CaCu3Ga5 (Cmcm) by r²SCAN => average Bader volume per Ca atom 15.6 Å3, average Bader volume per Cu atom 17.0 Å3, average Bader volume per Ga atom 17.4 Å3
La3Ni2PdSn3 (P-62m) by r²SCAN => average Bader volume per La atom 22.5 Å3, average Bader volume per Ni atom 20.0 Å3, average Bader volume per Pd atom 21.1 Å3, average Bader volume per Sn atom 25.6 Å3